V₆PbGe (space group P6̄m2, No. 187)
functional: optB86b-vdW
remark: doubtful: it includes the strain energy of another functional's geometry
formation energy per atom: 0.05 eV per atom

Li₂ScTiRh₄ (space group R3̄m, No. 166)
functional: PET-OMat-S (machine-learned potential)
formation energy per atom: -0.61 eV per atom

Ga₅InAs₆ (space group P3m1, No. 156)
functional: GGA-PBEsol
formation energy per atom: -0.28 eV per atom

RuCo2Si6 (space group P-3m1)
functional: r²SCAN
formation energy per atom: -0.36 eV per atom

GaB₅P₃As₃ (space group P3m1, No. 156)
functional: GGA-PBEsol
formation energy per atom: -0.09 eV per atom

Mo₆PbSn (space group Pm3̄, No. 200)
functional: WC
remark: doubtful: it includes the strain energy of another functional's geometry
formation energy per atom: 0.20 eV per atom

Ag₂Pb (space group P6/mmm, No. 191)
functional: GGA-PBE
formation energy per atom: 0.12 eV per atom

GeSi3C3Sn (space group Pm)
functional: PW91
remark: doubtful: it includes the strain energy of another functional's geometry
formation energy per atom: 0.32 eV per atom

Hf2TiO6 (space group P-3m1)
functional: GGA-PBEsol
formation energy per atom: -3.37 eV per atom

ordered CsI₀.₅Br₀.₅ (space group Fm3̄m, No. 225)
functional: WC
formation energy per atom: -2.02 eV per atom

In2GaP3 (space group P3m1)
functional: r²SCAN
remark: doubtful: it includes the strain energy of another functional's geometry
formation energy per atom: -0.38 eV per atom

ordered Sc₀.₈Al₀.₂N (space group R3̄m, No. 166)
functional: r²SCAN
remark: doubtful: it includes the strain energy of another functional's geometry
formation energy per atom: -2.01 eV per atom

BaPbTi2O6 (space group P4mm)
functional: WC
remark: doubtful: it includes the strain energy of another functional's geometry
formation energy per atom: -2.98 eV per atom

SrMg₂Bi₂ (space group P3̄m1, No. 164)
functional: GGA-PBEsol
formation energy per atom: -0.62 eV per atom

In3P2As (space group C222)
functional: AM05
remark: doubtful: it includes the strain energy of another functional's geometry
formation energy per atom: -0.22 eV per atom

BTaC₂ (space group P6₃mc, No. 186)
functional: RPBE
formation energy per atom: 0.46 eV per atom